DFT results

At the rev-vdW-DF2 level, Ga₃BN₂P₂ in #115 shows a K0 of 135 GPa.